DFT results

formula  space group  system  functional  remark  result
GaAlSe2  -  Bi substituting for Se (next to 3 Ga) in a sheet, 25% Bi  r2SCAN  -  z_max − z_min of the atomic positions 5.338 Å; ⟨dNN⟩ (dopant site, 3-fold coordination) 2.811 Å; per-atom area change ΔA/A0 0.888 %
LaIrAl  Pnma  -  r2SCAN+SOC  -  calculated Eg 0.00 eV
MgSnN₂(1 1 0) surface  I-42d  3.4 Å thick film  MS1  -  VBM depth below vacuum 5.42 eV
BaFeO₃  Pm-3m  yttrium substituting for barium (Y(Ba)), 1/7 substitution  SOGGA  -  near-Fermi-level density of states (DOS, window half-width ≈ 0.4 eV) 0.292 states/eV per atom; spin polarization around the Fermi energy -35.79 %; total spin magnetic moment of the cell 23.88 μ_B; largest local spin magnetic moment μ_spin 2.801 μ_B
Mg₅Zn₃  P6₃/mcm  tin substituting for zinc (Sn(Zn)), 1/12 substitution  r2SCAN  -  substitutional energy 0.09 eV
PtB(1 0 0) surface  I4/mmm  7.6 Å thick film  LDA  doubtful: it includes the strain energy of another functional's geometry  surface energy σ 2.48 J/m2
PdNi₃N  C2/m  neutral nickel vacancy defect (Vac(Ni)) (site 1 of 3), 30-atom supercell, referenced to the pure elements  HSE06  doubtful: it includes the strain energy of another functional's geometry  E_form 0.86 eV
Cu₂FeAlO₄(11-20) surface  P-3m1  5.6 Å thick film  PBEsol  doubtful  surface energy σ 1.20 J/m2
FrCuO(1 0 0) surface  Cmcm  6.1 Å thick film  HISS+SOC  doubtful: it includes the strain energy of another functional's geometry  surface energy σ 0.15 J/m2
Y₅ScCu₄(1 1 0) surface  P4/mmm  9.7 Å thick film  HSE06  doubtful: it includes the strain energy of another functional's geometry  surface energy σ 1.07 J/m2
Y2ScAu  Imm2  -  SCAN+rVV10  -  near-Fermi-level density of states (DOS, window half-width ≈ 0.2 eV) 0.830 states/eV per atom; avg. Fermi velocity vF 3.144 10⁵ m/s
H₃Sn₂PCO₃Cl₂  P-1  silicon substituting for phosphorus (Si(P)), 1/4 substitution  HSE06  doubtful: it includes the strain energy of another functional's geometry  substitutional energy 0.92 eV